We ran MACE-MPA-0 (machine-learned potential) on the (010) surface of ZnSiS3 (Cc) (5.6 Å film) and found that its surface formation energy is 0.38 J m-2.
We ran HSE06@PBE on the (010) surface of GaAlAs2 (Cm) (10.1 Å film) and found that its computed band-gap energy is 1.36 eV.